Compound	Case	Theory	Remark	Eth (thermochemical, 0 K) [eV]
reaction CF3OH(g) + e⁻ → CF3⁺(g) + OH(g) + 2e⁻	parent molecule: trifluoromethanol	B2GP-PLYP-D3(BJ)//ωB97X-D3(BJ)	this method's mean absolute error is over its lab check's limit	13.81
the gas-phase dissociative electron attachment e⁻ + Hf(MeCp)Me(OMe) → Hf(MeCp)(OMe) + CH3⁻	-	PBE0-D3(BJ)//ωB97X-D3(BJ)	not checked against measurements	3.18
the gas-phase ion-pair formation e⁻ + BCl(PH3) → BCl⁻ + PH3⁺ + e⁻	-	ωB97M-V//ωB97X-D3(BJ)	not checked against measurements; a ground state's spin is unsure; the neutral has a lower form	9.99
reaction C2HCl3(g) + e⁻ → CCl2⁺(g) + CHCl(g) + 2e⁻	parent molecule: trichloroethylene	PBE0-D3(BJ)//ωB97X-D3(BJ)	a ground state's spin is unsure	14.98
the gas-phase dissociative ionization e⁻ + WOCl4 → WOCl3⁺ + Cl + 2 e⁻	-	r2SCAN-D4//ωB97X-D3(BJ)	not checked against measurements	10.96
the gas-phase dissociative ionization e⁻ + SnCl4(thf) → SnCl3(thf) + Cl⁺ + 2 e⁻	thf: tetrahydrofuran	ωB97M-V//ωB97X-D3(BJ)	not checked against measurements	16.46
gas-phase electron-impact dissociative ionization SiH2Br + e⁻ → H⁺ + SiHBr + 2e⁻	-	ωB97M-V//ωB97X-D3(BJ)	not checked against measurements	15.82
dissociative electron attachment to gas-phase SbHBr2 yielding SbHBr⁻ + Br	-	PBE0-D3(BJ)//ωB97X-D3(BJ)	not checked against measurements	1.11